When Be3MgO4 (I-42m) is calculated with r²SCAN+rVV10, the calculated lowest direct bandgap is 6.679 eV.